Calculated properties

When Cs2SrSn2Se4 (cesium strontium tin selenide) in C2/m is calculated with DFT-PBEsol, the lowest q = 0 optical phonon frequency ν_opt (minus sign if imaginary) is 28.31 cm-1.

We ran HSEsol on the neutral point defect v(Mo) (site 2 of 3) in Hf2Ta3Mo3C8 (hafnium tantalum molybdenum carbide) in P1 (32-site supercell) and found that its near-Fermi-level density of states (DOS, window half-width ≈ 0.4 eV) is 0.223 states/eV per atom.

We ran MACE-MPA-0 (machine-learned potential) on intermetallic NiAu4Sn10 in R-3m and found that its elastic modulus C44 is 17.15 GPa, its Poisson's ratio (Hill) is 0.419, its polycrystalline P-wave velocity is 3.099 km/s, its vt (polycrystal) is 1.157 km/s and its Debye temperature ΘD from the average sound velocity is 133.3 K.

When the point defect Hf(Ti) (13-fold site) in intermetallic Ti4MnCu in P4/mmm (1/16 substitution) is calculated with DFT-PBEsol, the near-Fermi-level density of states (DOS, window half-width ≈ 0.4 eV) is 1.308 states/eV per atom.

We ran r²SCAN+D3(BJ) on ZrO2 (zirconia) in C2/m and found that its calculated largest gap near EF is 4.591 eV and its calculated E_LUMO − E_HOMO is 4.591 eV. Experiment gives ZrO2 (phase not stated) a band gap of 5.8 eV (indirect).

We ran PBEsol+DMFT on the point defect Br(Te) in Hf6NiTe2 (hafnium nickel telluride) in P31m (1/6 substitution) and found that its highest long-lived on-site d-electron moment in the paramagnetic (PM) phase is 0.057 Bohr magnetons and its maximum short-time (τ = 0) d-shell moment is 1.075 Bohr magnetons.

When the point defect Nb(Ta) (next to 5 Ru and 3 Ta) in intermetallic Ta2Ru in P-3m1 (1/24 substitution) is calculated with hybrid DFT (HSE06), the near-Fermi-level density of states (DOS, window half-width ≈ 0.4 eV) is 0.283 states/eV per atom.

We ran r²SCAN+SOC on the (010) surface of Pt2B in Pnnm (11.2 Å film) and found that its surface energy per unit area is 2.12 J m⁻².

When C14 TaV2 is calculated with DFT-PBEsol, the near-Fermi-level density of states (DOS, window half-width ≈ 0.4 eV) is 0.985 states/eV per atom.

We ran PET-OMat-S (machine-learned potential) on intermetallic Nb3MoWAl in Cm and found that its mean atomic volume is 17.1 A^3/atom.

We ran DFT (r2SCAN) on the neutral point defect Nb(Si) in NbWSiC3 in P3m1 (24 atoms per supercell, pure elements as reference) and found that its E_form is 0.05 eV.

When Sc5Al3N8 (scandium aluminum nitride) in R-3m is calculated with SOGGA, the calculated largest gap near EF is 0.286 eV and the calculated E_LUMO − E_HOMO is 0.286 eV.